Relaxed structures from a DFT study of a free-standing 1.12 nm thick (100) film of PdSi (Pnma); 16 atomic layers, both faces Si-terminated and cut 0.97 Å above the next Pd layer

They can include metastable forms, forms that only their symmetry keeps from distorting, and reference structures, such as a clean host or a free molecule. Many lattices were held, and may come from another functional.

A film (8 Pd and 8 Si atoms), relaxed in PBEsol:
16
Lattice="3.4497 0 0 0 6.1375 0 0 0 25.4" pbc="T T F"
Si 2.587 0.452 7.703
Pd 0.862 1.885 8.597
Pd 2.587 4.318 8.568
Si 0.862 5.656 9.48
Si 2.587 2.627 10.302
Pd 0.862 1.135 11.344
Pd 2.587 4.978 11.32
Si 0.862 3.498 12.256
Si 2.587 0.43 13.144
Pd 0.862 1.909 14.08
Pd 2.587 4.204 14.056
Si 0.862 5.696 15.098
Si 2.587 2.588 15.92
Pd 0.862 1.249 16.832
Pd 2.587 4.954 16.803
Si 0.862 3.521 17.697

A film (8 Pd and 8 Si atoms), relaxed in r2SCAN:
16
Lattice="3.4497 0 0 0 6.1375 0 0 0 25.4" pbc="T T F"
Si 2.587 0.441 7.64
Pd 0.862 1.866 8.545
Pd 2.587 4.322 8.536
Si 0.862 5.669 9.428
Si 2.587 2.639 10.289
Pd 0.862 1.149 11.315
Pd 2.587 4.971 11.315
Si 0.862 3.493 12.249
Si 2.587 0.424 13.151
Pd 0.862 1.902 14.085
Pd 2.587 4.218 14.085
Si 0.862 5.708 15.111
Si 2.587 2.6 15.972
Pd 0.862 1.253 16.864
Pd 2.587 4.935 16.855
Si 0.862 3.509 17.76
